Simulation summary

| compound | space group | case | functional | remark | result | experiment |
|---|---|---|---|---|---|---|
| SiGe5N8 | Pm | +1.6% biaxial strain in the (001) plane, other dimensions held | r2SCAN | doubtful | energy relative to the unstrained structure 8.844 meV/atom | - |
| ordered W$_{0.5}$Mo$_{0.5}$N | P-3m1, trigonal | - | PET-OMat-S (machine-learned potential) | without LO-TO splitting | ω$_{max}$(Γ) 571 cm⁻¹ | - |
| CoO$_{3}$Zn$_{2}$ | Cm, monoclinic | - | LDA | - | net magnetic moment μ 0.00 μB per atom | - |
| rhombohedral diantimony triselenide | R-3m, rhombohedral | - | r2SCAN+D4 | - | ΔH$_{f}$ -0.27 eV per atom | Sb2Se3 (Pnma): formation enthalpy = -127.7 kJ/mol (298 K) |